orthorhombic Cu<sub>2</sub>CdZrTe<sub>4</sub> (No. 39) / PET-MAD-S 1.6 (machine-learned potential) (remark: without LO-TO splitting) / maximum zone-center phonon frequency (no LO-TO splitting) 225 cm⁻¹
MgPd6Ga (P4/mmm) / GGA-PBEsol (remark: without LO-TO splitting) / maximum zone-center phonon frequency (no LO-TO splitting) 266 cm⁻¹
ZrSi5N8 (I-4) / GFN1-xTB (tight binding) (remark: without LO-TO splitting) / maximum zone-center phonon frequency (no LO-TO splitting) 839 cm⁻¹
CaPdPtGe2 (I-4m2) / HSE (remark: without LO-TO splitting) / maximum zone-center phonon frequency (no LO-TO splitting) 242 cm⁻¹